{"formula": "dissociation step *CHCCHC → *CCHC + *CH on O/Ir(111) with 5.8 O atoms per nm² already on the surface", "case": "1.03 nm² of surface per periodic cell", "xc": "harmonic transition-state theory on RPBE//rev-vdW-DF2", "remark": "the barrier may be too high, as the path starts above the reactants' lowest state; the layer rearranges into a higher form than its reference, and a lower one may exist", "log10 of the forward rate constant in s⁻¹ (200 °C)": -4.7, "log10 of the forward rate constant in s⁻¹ (300 °C)": -1.6, "log10 of the forward rate constant in s⁻¹ (400 °C)": 0.5, "log10 of the backward rate constant in s⁻¹ (300 °C, per site at unit coverages)": -0.8}
{"formula": "adsorbate-free Mo(110)", "case": "band of the Si-C stretch of CH3 bonded to Si (one mode per cell) at the reacting site before the step F* + SiMe3* → SiMe3F (earlier: SiMe3F dissociates at its bond to F), cell covering 1.1 square nanometres", "xc": "r2SCAN+rVV10", "remark": "not checked against measurements", "infrared intensity (per cell, field normal to the surface) [km/mol]": 2.4}
{"formula": "3-atom Mn cluster on Si(100)-(2×1):H with one H on each dimer atom", "case": "most stable structure found, including reactions with the surface", "xc": "rev-vdW-DF2", "remark": "the same calculation in r2SCAN+rVV10 missed its lab check; it reacts with the surface, and a lower structure may well be missing", "binding energy per atom against free atoms (positive if bound) [eV]": 2.42}
{"formula": "α-quartz SiO2", "sg": "P3221", "case": "Hf on Si's site next to interstitial Na, net spin 1 μB at charge 0 and 0 μB at charge -1", "xc": "HISS", "remark": "one charge is never the lowest (negative U); a lower electronic state was found; such values missed their lab check", "vertical photoionization energy (electron release from charge -1) [eV]": 5.54, "vertical emission energy if radiative (hole capture at charge -1) [eV]": 3.44}
{"formula": "hydroxylated (-111) surface of monoclinic HfO2 with 2.3 terminal and 2.3 bridging OH groups per nm²", "case": "surface O atom (bonded to Hf, and to Ta of the adsorbate; accepting an H bond from O; level with the adsorbate-free surface's top heavy atom) beside the adsorbed product of the step O-H* + Ta(NtBu)(NEt2)3 → O-Ta(NtBu)(NEt2)2* + HNEt2, coverage = 0.76/nm2", "xc": "r2SCAN on r2SCAN+rVV10 geometries", "remark": "the product may have lower forms", "Bader charge of O (ground state) [e]": -1.18, "Bader charge of O (with the core hole, counting its charge) [e]": -0.73}
{"formula": "amorphous In-Ga-Zn oxide (In:Ga:Zn = 3:1:2)", "case": "O atom (bonded to 3 In and 2 Zn; 3.95 Å from the defect) at an O vacancy holding two H (charge 0; as two H on metals; the missing O was bonded to 1 In and 2 Zn; nearest metals Zn at 2.0 Å, In at 2.0 Å, Zn at 2.3 Å, In at 3.2 Å and Ga at 3.5 Å)", "xc": "r2SCAN", "remark": "not checked against measurements; a learned potential made the glass; with the core hole its sign may differ", "initial-state O 1s binding-energy shift (relative to its element's mean in the defect-free film) [eV]": 0.07, "initial-state O 1s binding-energy shift (relative to the same atom without the defect) [eV]": -0.07}
{"formula": "a-In–Ga–Zn–O with cation ratio In:Ga:Zn = 2:1:2", "case": "In atom (bonded to 6 O; 3.70 Å from the defect) at an O vacancy with one H 2.1 Å away (charge -1; as H on metal; the missing O was bonded to 3 In and 1 Zn; the metals nearest to the vacant site are Zn at 1.7 Å, In at 1.7 Å, In at 2.1 Å, In at 2.6 Å and Zn at 3.6 Å)", "xc": "r2SCAN", "remark": "not checked against measurements; a learned potential made the glass; it may ionize in a larger cell; metals trap two of the electrons, and in HSE06 such forms are almost never as stable as charge +1; without the cell's charged background, about 0.2 eV higher per unit of positive charge; with the core hole its sign may differ", "initial-state In 1s binding-energy shift (relative to its element's mean in the defect-free film) [eV]": 0.29, "initial-state In 1s binding-energy shift (relative to the same atom without the defect) [eV]": -0.14}
{"formula": "wurtzite GaN", "sg": "No. 186", "case": "(Sc_Ga + Ca_Ga) complex, charge +1, spin 1, about Cs symmetry, nucleus: N with 4 Ga at 1.93 to 1.96 Å, 2.89 Å from the atom with the most spin, mean of 2 alike", "xc": "r2SCAN on HSE06 geometries", "remark": "in a test radical the isotropic part was over 25% off the all-electron value", "isotropic ¹⁴N hyperfine coupling a [MHz]": 2.23, "axial ¹⁴N hyperfine coupling b (A∥ = a + 2b) [MHz]": 1.84}
{"formula": "Co", "sg": "Fm-3m", "case": "free-standing 0.83 nm diameter [111] nanowire, 31 atoms per repeat", "xc": "RPBE on rescaled PBEsol geometries", "remark": "a lower magnetic state may have been missed", "largest atomic magnetic moment [μB]": 1.89, "lowest atomic magnetic moment (negative if opposed to the largest) [μB]": 1.70, "net sum of the atomic magnetic moments (per 31-atom cell) [μB]": 55.75}
{"formula": "corundum (Al2O3)", "case": "(Mg_Al + Ca_Al) complex, charge -1, spin 1/2, about C1 symmetry, nucleus: Al with 6 O at 1.85 to 1.98 Å, 2.8 Å from the atom with the most spin", "xc": "HSE06", "quadrupole coupling eQVzz/h of ²⁷Al [MHz]": -2.08, "field-gradient asymmetry η": 0.85, "net spin on the atom (in its Voronoi cell) [electrons]": -0.004, "net s spin on the atom (in its PAW sphere) [electrons]": -0.001, "net p spin on the atom (in its PAW sphere) [electrons]": -0.002, "net d spin on the atom (in its PAW sphere) [electrons]": -0.001}
{"formula": "H-terminated Si0.5Ge0.5(100)-(2×1) with one H per dimer atom", "case": "etch step (*Si)2(*SiH)GeH → the surface without it + GeH2(g) (GeH2 leaving, with its neighbour's H), at the Ge that starts bonded to H at 1.54, Si at 2.40, Si at 2.41 and Si at 2.44 Å, whose 2.41 Å bond breaks, whose 2.40 Å bond breaks, whose 2.44 Å bond breaks, 1.22 nm² cell", "xc": "r2SCAN+rVV10", "remark": "one random arrangement of the alloy; the saddle covers only part of the step", "Ge-H distance at the transition state (a bond that the reaction forms) [Å]": 1.95, "Si-H distance at the transition state (a bond that the reaction breaks) [Å]": 1.57, "Ge-Si distance at the transition state (a bond that the reaction breaks, shortest of 3) [Å]": 2.39, "Ge-Si distance at the transition state (a bond that the reaction breaks, longest of 3) [Å]": 3.06, "lower bound on the transition state's imaginary frequency [cm-1]": 356}
{"formula": "Ge", "sg": "No. 227", "case": "ordered alloy with oxygen at a site fraction x = 1/16 on the germanium sublattice, neutral Imm2 Ge15O cell, uniaxial tension along [111], other stress components relaxed", "xc": "r2SCAN", "remark": "the cell distorts with no load, and only one orientation of that was followed", "transverse strain (perpendicular to the load and to [01-1], at 15% tensile strain) [%]": -1.4, "transverse strain (perpendicular to the load and to [01-1], at 17.5% tensile strain) [%]": -1.5, "transverse strain (perpendicular to the load and to [01-1], at 20% tensile strain) [%]": -1.7, "transverse strain (perpendicular to the load and to [01-1], at 22.5% tensile strain) [%]": -1.7}
{"formula": "BaF2", "sg": "No. 225", "case": "fluorite, sheared on the (111) plane in the [11-2] direction, all other stresses relaxed to zero", "xc": "r2SCAN", "strain normal to the plane (at 21% shear strain) [%]": 0.3, "strain normal to the plane (at 24.5% shear strain) [%]": 0.7}
{"formula": "CHF3 adsorption on fluorinated rutile-phase SnO2(110) (4.7 F_t and 4.7 F_br per nm²)", "case": "molecularly adsorbed at 0.78 per nm²", "xc": "r2SCAN+rVV10", "net Bader charge on the adsorbate [e]": 0.00, "vacuum level shift on adsorption [eV]": -0.05}
{"formula": "wurtzite AlN", "case": "(Va_Al + Sc_Al) complex, μ_tot(q = +1) = 2 μB, μ_tot(q = 0) = 3 μB, q = 0 in a metastable atomic configuration", "xc": "HISS", "remark": "the spin is unsure; may be a broken-symmetry spin state; the pair isn't bound at some charges; such values missed their lab check", "vertical emission energy if radiative (electron capture at charge +1) [eV]": 4.41, "vertical photoionization energy (electron release from charge 0) [eV]": 5.81, "vertical emission energy if radiative (hole capture at charge 0) [eV]": 0.81, "vertical photoionization energy (hole release from charge +1) [eV]": 2.21}
{"formula": "a single Ag adatom on bare NiAl(110)", "xc": "rev-vdW-DF2", "remark": "the same calculation in r2SCAN+rVV10 missed its lab check on metal adatoms", "adsorption energy from the free atom (negative if bound) [eV]": -2.517}
{"formula": "Ru", "sg": "P63/mmc", "case": "ordered alloy with Y on 1 of 16 Ru sites, neutral Ru15Y cell of symmetry P-6m2, in tension along [0001], other stresses relaxed", "xc": "r2SCAN", "remark": "run without spin, though a magnetic state lies lower at the highest stress", "transverse strain (along [2-1-10], at 1% tensile strain) [%]": -0.2, "transverse strain (along [2-1-10], at 2.5% tensile strain) [%]": -0.6, "transverse strain (along [2-1-10], at 5% tensile strain) [%]": -1.1, "transverse strain (along [2-1-10], at 7.5% tensile strain) [%]": -1.5, "transverse strain (along [2-1-10], at 10% tensile strain) [%]": -2.0, "transverse strain (along [2-1-10], at 12.5% tensile strain) [%]": -2.4}
{"formula": "a-In–Ga–Zn–O with cation ratio In:Ga:Zn = 3:1:1", "case": "O atom (of a hydroxyl; neighbours Ga at 1.93 Å (which has 5 O), Ga at 2.11 Å (6 O), In at 2.62 Å (6 O); H at 0.982 Å; 0.98 Å from the defect) at interstitial H (charge +1; as a hydroxyl; nearest metals Ga at 2.4 Å, In at 2.6 Å, Ga at 2.6 Å, In at 2.9 Å and In at 2.9 Å), 1 eV smearing, energy calibration from the experimental ZnO peak position", "xc": "r2SCAN with half a core hole", "remark": "not checked against measurements; a learned potential made the glass", "peak cross-section of the O K-edge absorption (1st of 3 peaks) [Mb]": 1.01, "peak cross-section of the O K-edge absorption (2nd of 3 peaks) [Mb]": 1.39, "peak cross-section of the O K-edge absorption (3rd of 3 peaks) [Mb]": 1.21}
{"formula": "C on Si's site with added F near the interface of SiO2 on the polar faces of 4H-SiC", "case": "5.8 Å into the 4H-SiC from interface 1, the Si face, (0001), of 4H-SiC against SiO2", "xc": "HSE06", "remark": "one site in one model", "net spin moment (charge state 0) [μB]": 1, "largest Hirshfeld spin of one atom, on C (charge state 0) [μB]": 0.47}
{"formula": "clean β-Ga2O3(010) surface", "case": "Cl atom (in Cl2HSi; bonded to Si, and to Ga of the surface) of reacted SiHCl3 (split into Cl2HSi (on Ga and O) and Cl (on Ga)), coverage = 0.73/nm2", "xc": "r2SCAN ΔSCF on r2SCAN+rVV10 geometries", "remark": "its lab check passed, but had no case like this; the surface is metastable, as it has a lower form; other products may be lower", "core-level Cl 2p3/2 binding energy (from the vacuum level of the adsorbate-free surface, calibrated to one measured line) [eV]": 206.65}
{"formula": "short-circuited W(110)/Pca2_1-Hf0.5Zr0.5O2(001)/W(110) heterostructure", "case": "8 cation planes thick, ordered alloy, bcc W strained to fit the film, abrupt single-domain model, polarization counted from cubic fluorite, with 1/2 H added for each outermost cation at its top interface, at the bottom electrode", "xc": "TASK on r2SCAN+rVV10 geometries", "remark": "the same calculation in r2SCAN+rVV10 missed its lab check; includes any change in the interface's bonding", "change in the electron barrier on polarization switching (pointing away from the electrode minus toward it) [eV]": -0.53}
{"formula": "Pd2Si", "sg": "No. 189", "case": "vacancy-mediated migration of Ag, substitutional on the Pd site, paired with V_Pd", "xc": "PBEsol on r2SCAN geometries", "remark": "not checked against measurements", "solute-vacancy binding energy (positive if they attract) [eV]": 0.06}
{"formula": "single Pd adatom at a close-packed step on the Ta(110) surface", "xc": "transition-state theory on r2SCAN+rVV10 with PBEsol's prefactor", "remark": "this method missed its lab check on barriers; the program warned about an electronic state; the slab's magnetism may be an artefact; the prefactor is assumed, and may be tenfold off", "rate per path of descending the step by exchange (25 °C) [s⁻¹]": 1.8e-07, "rate per path of descending the step by exchange (100 °C) [s⁻¹]": 0.0011, "rate per path of descending the step by exchange (250 °C) [s⁻¹]": 24, "rate per path of descending the step by exchange (400 °C) [s⁻¹]": 6200}
{"formula": "gaseous TiF4(OH2)", "case": "name: aquatetrafluorotitanium", "xc": "binary-encounter-Bethe (BEB) theory on G0W0 levels//ωB97X-D3(BJ)", "remark": "not checked against measurements", "electron-impact ionization rate coefficient (Maxwellian electrons, kT = 2 eV) [m³/s]": 3.1e-17, "electron-impact ionization rate coefficient (Maxwellian electrons, kT = 3 eV) [m³/s]": 5.2e-16, "electron-impact ionization rate coefficient (Maxwellian electrons, kT = 5 eV) [m³/s]": 5.8e-15, "electron-impact ionization rate coefficient (Maxwellian electrons, kT = 10 eV) [m³/s]": 4.5e-14}
{"formula": "sinoite (Si2N2O)", "case": "(O_N + N_O) complex, charge -1, spin 1/2, about C1 symmetry, nucleus: O with 2 Si at 1.62 Å, 3.5 Å from the atom with the most spin", "xc": "DD-PBE0 on HSE06 geometries", "remark": "this charge is never the stable one", "isotropic ¹⁷O hyperfine coupling a [MHz]": -7.38, "axial ¹⁷O hyperfine coupling b (A∥ = a + 2b) [MHz]": -1.44, "quadrupole coupling eQVzz/h of ¹⁷O [MHz]": -5.50, "net spin on the atom (in its Voronoi cell) [electrons]": 0.037}
{"formula": "rutile (TiO2)", "case": "Va_Ti, total magnetization (μB): 1 for q = -3, 0 for q = -4", "xc": "DD-r2SCAN", "remark": "one charge is never the lowest (negative U); depends on the cell's size; the host also self-traps holes; from an extrapolated curve; such barriers missed their lab check, and real ones can be far lower", "classical capture barrier from the configuration-coordinate curves (hole capture at charge -4) [eV]": 0.20, "Marcus capture barrier (hole capture at charge -4) [eV]": 0.20}
{"formula": "4H-SiC", "case": "Au_Si, 4H polytype, charge -1, spin 1, on the hexagonal site of Si, about Cs symmetry, nucleus: Si with 4 C at 1.82 to 1.89 Å, 3.16 Å from the atom with the most spin", "xc": "HSE06", "remark": "the ground state is unsure", "net spin on the atom (in its Voronoi cell) [electrons]": 0.002, "net s spin on the atom (in its PAW sphere) [electrons]": -0.002, "net p spin on the atom (in its PAW sphere) [electrons]": -0.004, "net d spin on the atom (in its PAW sphere) [electrons]": 0.005}
{"formula": "bare Pt(111)", "case": "band of the antisymmetric Pt-O stretch of O bonded to three Pt (2 modes per cell) at the reacting site after the step MoO2Cl2 → MoOCl2* + O*, 1.1 nm² cell", "xc": "PBEsol", "remark": "such values missed their lab check in r2SCAN+rVV10; the product may have lower forms", "harmonic wavenumber (intensity-weighted mean) [cm-1]": 396}
{"formula": "a-In–Ga–Zn–O with cation ratio In:Ga:Zn = 2:3:1", "case": "O atom (bonded to 1 In and 2 Ga; to 2 In and 2 Ga without the defect; 3.19 Å from the defect) at an O vacancy (charge +2; the missing O was bonded to 3 In; nearest metals In at 2.2 Å, In at 2.4 Å, In at 2.7 Å, Ga at 2.8 Å and Zn at 3.3 Å)", "xc": "r2SCAN", "remark": "such values missed their lab check; a learned potential made the glass", "quadrupole coupling C_Q of ¹⁷O [MHz]": 4.70, "field-gradient asymmetry η": 0.64}
{"formula": "amorphous In-Ga-Zn oxide (In:Ga:Zn = 5:1:3)", "case": "O atom (bonded to 3 In at 2.14 to 2.18 Å), defect-free, quenched sample 6", "xc": "r2SCAN", "remark": "such values missed their lab check; a learned potential made the glass", "quadrupole coupling C_Q of ¹⁷O [MHz]": 4.22, "field-gradient asymmetry η": 0.42}
{"formula": "an O vacancy with 2 N in place of 2 O beside it near the interface of orthorhombic HfO2(100) on amorphous SiO2", "case": "0.3 Å into the orthorhombic HfO2 from interface 1", "xc": "TASK", "remark": "one site in one model; a metastable level in HSE06; includes a wider rearrangement of the stack; the same calculation in HSE06 missed its lab check", "transition level above valence band of orthorhombic HfO2 (+3/+2) [eV]": 1.36}
{"formula": "reaction AlH(Cp)* → AlH* + (Cp)* on Al/Ru-terminated RuAl(110)", "xc": "harmonic transition-state theory on RPBE//rev-vdW-DF2", "remark": "an adsorbate's ring lies on the surface, and has nearly left its metal", "log10 of the forward rate constant in s⁻¹ (200 °C)": 9.2, "log10 of the forward rate constant in s⁻¹ (300 °C)": 10.1, "log10 of the forward rate constant in s⁻¹ (400 °C)": 10.7}